{"compound": "YIn2GaO6", "space_group": "R3", "method": "vdW-DF-cx", "remark": "doubtful", "directionally averaged hole effective mass (harmonic mean) [m_e]": 2.442}
{"compound": "Fe5CoPtNi", "space_group": "P4/mmm", "method": "SevenNet-0 (machine-learned potential)", "mean atomic volume [Å³ per atom]": 12.1}
{"compound": "Li2TlIn", "space_group": "F-43m", "method": "GGA-PBE", "mean atomic volume [Å³ per atom]": 21.6}
{"compound": "In4SbAs3", "space_group": "P-43m", "method": "MACE-MPA-0 (machine-learned potential)", "mean atomic volume [Å³ per atom]": 31.3}
{"compound": "LiNa2CuSe2", "space_group": "P-6m2", "method": "GGA-PBEsol", "remark": "doubtful: the gap is so narrow that the bands may be inverted", "effective mass of electrons [m_e]": 0.06}
{"compound": "La2TiInO6", "space_group": "P4/mmm", "method": "GGA-PBE", "remark": "doubtful", "average DOS within approximately ±0.2 eV of the Fermi level [states/eV per atom]": 0.302}
{"compound": "t-tellurium", "method": "LDA", "lowest optical-branch frequency at the BZ center (negative for an imaginary mode) [1/cm]": 80.02}
{"compound": "AlB2-type yttrium diboride", "system": "+2% biaxial strain parallel to (0001)", "method": "LDA", "lowest optical-branch frequency at the BZ center (negative for an imaginary mode) [1/cm]": 359.2}
{"compound": "Sr2CaPb3O9", "space_group": "Cmmm", "method": "SevenNet-0 (machine-learned potential)", "remark": "without LO-TO splitting", "highest-frequency Γ mode without LO–TO splitting [1/cm]": 635}
{"compound": "Pt4Se5Te3", "space_group": "P3m1", "method": "rev-vdW-DF2", "formation energy [eV per atom]": -0.35}
{"compound": "MnFePd2", "space_group": "I-4m2", "method": "r2SCAN+rVV10", "average DOS within approximately ±0.2 eV of the Fermi level [states/eV per atom]": 0.481, "mean magnitude of the group velocity on the Fermi surface [10⁵ m/s]": 4.634, "spin polarisation near the Fermi level [%]": 25.61, "largest single-site spin moment (m_max) [μ_B]": 4.012}
{"compound": "Hg5S3Te2", "space_group": "I4/mmm", "method": "RPBE", "calculated band gap [eV]": 0.00}